Compound; Symmetry; Method; Remark; Total magnetic moment per atom [μB/atom]
MnPt2Zn8; Immm; optB88-vdW; not the ground state; 0.3